Relaxed structures from a DFT study of the aqueous cleavage of the Si-O bond of Si(OH)3-OH by H3PO4; 6 further explicit waters

They can include metastable forms and fragments. Learned potentials proposed many of the starting structures.

The reactants' complex (19 H, 14 O, 1 P and 1 Si atoms, singlet), relaxed in B3LYP-D4 in a continuum of water:
35
pbc="F F F"
O -2.059 -1.906 -1.238
Si -1.997 -0.685 -2.309
O -0.586 -0.588 -3.154
O -2.126 0.718 -1.482
O -3.166 -0.924 -3.427
O -0.604 -1.279 0.894
P -0.835 0.013 1.673
O 0.341 0.96 1.644
O -1.241 -0.312 3.169
O -2.165 0.703 1.162
O 1.748 -1.724 0.131
O -0.764 2.841 -2.145
O 1.31 2.149 -0.541
O 2.561 -0.422 2.273
O 0.909 -1.228 4.411
O 1.863 -0.171 -1.863
H -1.551 -1.756 -0.394
H -0.439 -1.214 -3.88
H -1.647 1.553 -1.786
H 1.027 -0.321 -2.358
H -2.211 0.756 0.161
H -4.05 -1.189 -3.133
H -0.465 -0.679 3.698
H 1.847 -1.105 -0.706
H 0.756 -1.595 0.434
H 0.019 2.711 -1.55
H -1.183 3.662 -1.846
H 2 2.773 -0.27
H 0.947 1.75 0.298
H 3.387 0.076 2.369
H 1.847 0.241 2.076
H 0.9 -2.193 4.503
H 1.613 -1.038 3.749
H 2.266 -1.299 0.882
H 1.748 0.719 -1.444

The products' complex (19 H, 14 O, 1 P and 1 Si atoms, singlet), relaxed in B3LYP-D4 in a continuum of water:
35
pbc="F F F"
O -1.347 1.015 -1.396
Si -0.15 -0.086 -1.51
O -0.392 -1.179 -2.682
O 1.198 0.793 -1.761
O 3.346 -0.375 -2.81
O 0.028 -0.887 -0.078
P -0.657 -1.641 1.145
O -0.981 -3.052 0.776
O 0.504 -1.658 2.229
O -1.817 -0.79 1.637
O -1.199 1.485 2.547
O 1.334 0.844 2.767
O -0.754 -3.676 -1.842
O -0.8 2.965 0.52
O -3.56 0.134 -0.233
O 1.898 2.231 0.503
H -2.235 0.7 -1.056
H -0.511 -2.139 -2.419
H 1.994 0.342 -2.162
H 3.51 -1.24 -2.401
H 0.184 2.928 0.522
H 3.225 -0.571 -3.753
H 0.86 -0.756 2.466
H -1.515 0.563 2.179
H -0.242 1.312 2.812
H 1.675 1.33 1.97
H 1.939 1.038 3.499
H -0.822 -3.525 -0.863
H 0.035 -4.227 -1.962
H -1.051 2.383 -0.234
H -1.113 2.119 1.725
H -3.049 -0.294 0.499
H -4.014 -0.592 -0.688
H 1.79 1.726 -0.337
H 2.691 2.777 0.39

An intermediate (19 H, 14 O, 1 P and 1 Si atoms, singlet), relaxed in B3LYP-D4 in a continuum of water:
35
pbc="F F F"
O -1.298 -0.939 -1.692
Si -1.579 0.334 -0.59
O -0.878 1.839 -0.858
O -3.036 0.859 -1.39
O -2.356 -0.039 0.865
O -0.015 -0.121 0.176
P 0.821 -0.916 1.172
O 2.215 -1.157 0.673
O 0.07 -2.246 1.556
O 0.915 -0.122 2.534
O 2.763 0.188 -1.418
O 1.77 2.402 -0.716
O -0.829 -3.403 -0.592
O -1.428 0.614 3.318
O 2.208 2.388 2.009
O 1.08 -0.864 -3.066
H -1.972 -0.983 -2.387
H -1.457 2.451 -1.336
H -3.757 0.216 -1.438
H 0.229 -0.936 -2.566
H 0.016 0.188 2.912
H -3.309 0.134 0.836
H -0.287 -2.768 0.76
H 3.146 2.343 2.251
H 2.614 -0.378 -0.57
H 2.379 1.131 -1.169
H 0.794 2.232 -0.771
H -1.673 -3.862 -0.456
H -1.056 -2.572 -1.077
H -1.863 0.438 2.443
H -1.482 1.574 3.447
H 1.837 1.523 2.279
H 1.961 2.447 0.254
H 2.128 -0.218 -2.11
H 1.329 -1.776 -3.284

An intermediate (19 H, 14 O, 1 P and 1 Si atoms, singlet), relaxed in B3LYP-D4 in a continuum of water:
35
pbc="F F F"
O -1.272 0.111 -2.068
Si -1.149 0.832 -0.489
O -0.131 2.077 -0.95
O -2.777 1.093 -0.348
O -0.944 1.59 1.293
O -0.501 -0.576 0.087
P 0.185 -1.674 0.969
O 1.622 -1.251 1.244
O 0.234 -2.928 -0.007
O -0.634 -1.968 2.191
O 2.795 -0.209 -0.747
O 1.538 1.278 2.3
O -1.415 -2.634 -2.037
O -2.157 0.061 3.04
O 2.489 2.253 -0.083
O 1.288 -0.604 -2.813
H -1.801 0.591 -2.722
H 0.046 2.087 -1.903
H -3.083 1.616 0.407
H 0.349 -0.362 -2.616
H -3.084 -0.12 2.821
H -0.011 1.581 1.649
H -0.424 -2.877 -0.772
H 2.737 0.797 -0.533
H 2.343 -0.682 0.063
H 1.65 0.321 2.072
H 1.632 1.347 3.262
H -2.317 -2.937 -1.851
H -1.472 -1.647 -2.083
H -1.47 1.072 1.984
H -1.655 -0.759 2.776
H 2.361 2.098 0.879
H 1.562 2.342 -0.405
H 2.201 -0.378 -1.563
H 1.264 -1.545 -3.047

An intermediate (19 H, 14 O, 1 P and 1 Si atoms, singlet), relaxed in B3LYP-D4 in a continuum of water:
35
pbc="F F F"
O -0.57 1.506 -1.465
Si 0.534 0.18 -1.454
O 1.842 1.155 -1.13
O 0.095 -0.447 -2.935
O 1.851 -1.2 -1.501
O -0.235 -0.596 -0.156
P -0.088 -1.351 1.197
O 0.095 -2.821 1.062
O 1.154 -0.737 1.951
O -1.376 -1.002 2.007
O 1.147 1.757 2.485
O 0.886 -3.645 -1.386
O -3.25 0.658 -1.264
O -0.666 2.863 0.829
O -2.68 1.087 1.425
O 3.536 -1.197 0.548
H -1.514 1.243 -1.489
H 1.608 2.085 -0.999
H -0.63 0.035 -3.358
H 2.537 -1.198 -0.769
H -2.029 1.822 1.325
H 1.495 -2.139 -1.561
H 1.12 0.27 2.171
H 0.494 2.222 1.897
H 0.843 1.92 3.391
H 0.514 -3.464 -0.485
H 0.118 -3.8 -1.957
H -3.969 1.146 -1.696
H -3.386 -0.27 -1.515
H -0.59 2.454 -0.08
H -0.731 3.821 0.701
H -1.888 -0.128 1.768
H -2.997 0.929 0.506
H 2.825 -1.083 1.214
H 3.907 -2.076 0.721

The products' complex (19 H, 14 O, 1 P and 1 Si atoms, singlet), relaxed in B3LYP-D4 in a continuum of water:
35
pbc="F F F"
O -1.355 1.011 -1.418
Si -0.138 -0.064 -1.513
O -0.342 -1.196 -2.65
O 1.2 0.823 -1.764
O 3.363 -0.297 -2.812
O 0.037 -0.825 -0.047
P -0.592 -1.606 1.162
O -0.994 -2.991 0.818
O 0.526 -1.586 2.258
O -1.812 -0.764 1.665
O -1.248 1.478 2.644
O 1.457 0.789 2.748
O -0.84 -3.665 -1.819
O -0.813 3.053 0.474
O -3.609 0.076 -0.359
O 1.903 2.252 0.508
H -2.245 0.68 -1.105
H -0.513 -2.146 -2.379
H 2.004 0.383 -2.163
H 3.654 -1.068 -2.299
H 0.165 2.969 0.51
H 3.195 -0.646 -3.703
H 0.934 -0.676 2.46
H -1.595 0.185 2.075
H -0.314 1.332 2.911
H 1.729 1.302 1.941
H 2.17 0.885 3.396
H -0.887 -3.518 -0.841
H -0.091 -4.267 -1.951
H -1.067 2.437 -0.247
H -1.173 2.103 1.873
H -3.175 -0.344 0.412
H -4.021 -0.654 -0.848
H 1.791 1.759 -0.338
H 2.698 2.795 0.399
